Calculated properties

When FrCoCl3 (P63/mmc) is calculated with r2SCAN+U+rVV10, the in-plane (ab) electron effective mass is 24 m_0. When CrVO4-type InPO4 is calculated with r²SCAN, the conduction-band effective mass along c is 0.36 m_0, the electron mass parallel to the a-axis is 0.40 m_0 and the electron effective mass me* along the b direction is 0.48 m_0.